First-principles data

[LC-ωPBE] a Ge dangling bond (backed by two Ge and one O) near the interface of Al2O3 on Ge(001), 0.9 Å into the Ge from interface 1, the upper (001) face of Ge against Al2O3, total charge 0, reaction: Ge• + H2 → Ge-H + H (remark: one path at one site in one model; not checked against measurements): reaction energy ΔE_r with non-interacting reactants and non-interacting products = 1.21 eV
[r²SCAN+rVV10] a Ge dangling bond (backed by three O) near the interface of nitrided GeO2 on Ge(001), 5.1 Å into the amorphous GeO2 from interface 1, total charge 0, reaction: Ge• + HF → Ge-F + H (remark: one path at one site in one model; not checked against measurements): reaction energy ΔE_r with non-interacting reactants and non-interacting products = 0.54 eV
[RPBE] trivalent Si center back-bonded to two Si atoms and one O atom near the Si(001)/HfSiO4 interface, 0.7 Å into the Si from interface 1, the upper (001) face of Si against HfSiO4, total charge 0, reaction: Si• + HCl → Si-Cl + H (remark: one path at one site in one model; not checked against measurements): reaction energy ΔE_r with non-interacting reactants and non-interacting products = 1.25 eV
[r²SCAN+rVV10] N3≡Ga• dangling bond near the SiO2/GaN polar-face interfaces, 0.7 Å into the GaN from interface 1, the Ga face, (0001), of GaN against SiO2, total charge 0, reaction: Ga• + HCl → Ga-Cl + H (remark: one path at one site in one model; an end point may not be fully relaxed; not checked against measurements): reaction energy ΔE_r with non-interacting reactants and non-interacting products = 0.54 eV
[DFT-r2SCAN] Si dangling bond bonded to two O atoms and one Si atom near the interface between SiO2 and Si(110), 1.4 Å into the amorphous SiO2 from interface 1, total charge 0, reaction: Si• + H2 → Si-H + H (remark: one path at one site in one model; the same calculation in HSE06 missed its lab check): reaction energy ΔE_r with non-interacting reactants and non-interacting products = 0.84 eV
[DFT-HSE06] unsaturated Ge bond with Ge_2Si back-bonds near the SiO2/Si0.25Ge0.75(001) interface, Si0.25Ge0.75 being strain-free, 0.5 Å into the Si0.25Ge0.75 from interface 2, total charge 0, reaction: Ge• + HF → Ge-F + H (remark: one path at one site in one model; not checked against measurements): reaction energy ΔE_r with non-interacting reactants and non-interacting products = 1.14 eV
[DFT-r2SCAN] C dangling bond (backed by three Si, a C adatom over a second-layer C) near the interface of SiO2 on the polar faces of 4H-SiC (model 2), 0.5 Å into the amorphous SiO2 from interface 1, the Si face, (0001), of 4H-SiC against SiO2, total charge 0, reaction: C• + H2 → C-H + H (remark: one path at one site in one model; the same calculation in HSE06 missed its lab check): reaction energy ΔE_r with non-interacting reactants and non-interacting products = 0.06 eV
[HISS] SiO2 on Si0.75Ge0.25(110) strained to Si, Si dangling bond (backed by three Si, a centre of the Pb family) near the interface, 0.7 Å into the Si0.75Ge0.25 from interface 2, total charge 0, reaction: Si• + HF → Si-F + H (remark: one path at one site in one model; not checked against measurements): reaction energy ΔE_r with non-interacting reactants and non-interacting products = 0.48 eV
[DFT-HSE06] dangling bond of Si3≡Si• type near the Si(001)/HfO2 interface, 0.6 Å into the Si from interface 1, the upper (001) face of Si against HfO2, total charge 0, reaction: Si• + H2 → Si-H + H (remark: one path at one site in one model; this method missed its lab check): reaction energy ΔE_r with non-interacting reactants and non-interacting products = 1.24 eV
[r²SCAN+rVV10] dangling bond on an As atom back-bonded to two Ga atoms close to the As-terminated GaAs(001)/Al2O3 interface, 0.7 Å into the GaAs from interface 1, the upper As-terminated (001) face of GaAs against Al2O3, total charge 0, reaction: As• + H2 → As-H + H (remark: one path at one site in one model; not checked against measurements): reaction energy ΔE_r with non-interacting reactants and non-interacting products = 1.76 eV